DFT results

## (310) CsCl-type HfN surface
r2SCAN meta-GGA results
remark: perhaps lowered by a distortion
surface energy: 0.1 J/m2

## (101̄2) Sc₂BiTe surface in P6₃/mmc, hexagonal
r2SCAN meta-GGA results
surface energy: 0.7 J/m2

## Cu2RhIrRe2S8 in P-1, (001) surface
r2SCAN meta-GGA results
remark: may be polar
surface energy: 0.4 J/m2

## LiBi2OsO6 in R3, (10-11) surface
r2SCAN meta-GGA results
surface energy: 0.5 J/m2

## (011̄3) NaInSb surface in P3̄m1, trigonal
r2SCAN+rVV10 results
surface energy: 0.4 J/m2

## Ba2ZnUO6 in Fm-3m, (110) surface
r2SCAN meta-GGA results
surface energy: 0.8 J/m2

## (120) Ni₅ZrO₄(BO₃)₂ surface in Pmc2₁, orthorhombic
r2SCAN meta-GGA results
surface energy: 1.0 J/m2

## (010) NaAlTe₂ surface in Pmc2₁, orthorhombic
r2SCAN meta-GGA results
surface energy: 0.2 J/m2

## LiSbO3 in Pnna, (101) surface
r2SCAN meta-GGA results
surface energy: 1.4 J/m2

## CaSmAlTiO6 in Pc, (11-2) surface
r2SCAN meta-GGA results
surface energy: 1.5 J/m2

## Sc3Hf2Co2Pd4In2Sb3 in I-4m2, (001) surface
r2SCAN+rVV10 results
surface energy: 1.5 J/m2

## (110) LiBe₄In₄Al₅Si₆N₂₀ surface in Pc, monoclinic
r2SCAN meta-GGA results
remark: may be polar
surface energy: 2.1 J/m2

## (110) Ti₄MnAl₃ surface in P4/mmm, tetragonal
r2SCAN meta-GGA results
surface energy: 1.8 J/m2

## Ti9In3O2 in C2/m, (11-1) surface
r2SCAN meta-GGA results
surface energy: 1.6 J/m2

## (100) ordered W₀.₅Mo₀.₅S₄ surface in Pc, monoclinic
r2SCAN+D4 results
surface energy: 0.1 J/m2

## (001) V₂Fe₄ZnSi surface in P4/mmm, tetragonal
r2SCAN meta-GGA results
surface energy: 2.4 J/m2

## (100) Pb₂TiTcO₆ surface in C2/m, monoclinic
r2SCAN meta-GGA results
surface energy: 1.2 J/m2

## (32̄1̄2) Fe₇CoRh₆ surface in R3̄, rhombohedral
r2SCAN meta-GGA results
surface energy: 2.1 J/m2

## (011̄2) CsZr₃F₁₃ surface in R3̄m, rhombohedral
r2SCAN+rVV10 results
surface energy: 0.4 J/m2

## (100) Mn₃Ni₂₄Ge₅ surface in P4/mmm, tetragonal
r2SCAN meta-GGA results
surface energy: 2.3 J/m2

## (201) KBaHgSb surface in P4/nmm, tetragonal
r2SCAN meta-GGA results
surface energy: 0.4 J/m2

## (001) Sc₃Co₄Pd₂In₃ surface in I4/mmm, tetragonal, same orientation, cut at a different position
r2SCAN meta-GGA results
surface energy: 1.6 J/m2

## (001) CaSnN₂ surface in I4̄2d, tetragonal
r2SCAN+rVV10 results
remark: may be polar
surface energy: 1.4 J/m2

## (112) SrGdMnCrO₆ surface in P2₁, monoclinic
r2SCAN+U results
remark: may be polar
surface energy: 1.4 J/m2

## (112̄3) ZnGa₄As₄S surface in R3m, rhombohedral
r2SCAN meta-GGA results
remark: may be polar
surface energy: 0.8 J/m2

## (001) PdTe₂O₅ surface in P4̄2₁m, tetragonal
r2SCAN+rVV10 results
surface energy: 0.3 J/m2

## (101̄1) CoAuO₂ surface in P6₃/mmc, hexagonal, spin polarization neglected
r2SCAN meta-GGA results
remark: may be polar
surface energy: 1.4 J/m2

## MnCo3 in Fm-3m, (331) surface
r2SCAN meta-GGA results
surface energy: 2.4 J/m2

## (210) KSrTiRuO₆ surface in Pmmm, orthorhombic
r2SCAN meta-GGA results
remark: may be polar
surface energy: 1.1 J/m2

## (101) VNiB surface in Pnma, orthorhombic, spin polarization neglected
r2SCAN meta-GGA results
surface energy: 3.6 J/m2

## (010) MgSb₂S₄ surface in Cmc2₁, orthorhombic
r2SCAN+rVV10 results
surface energy: 0.4 J/m2

## (102̄) CoSi surface in P2₁/c, monoclinic, spin polarization neglected
r2SCAN meta-GGA results
surface energy: 2.0 J/m2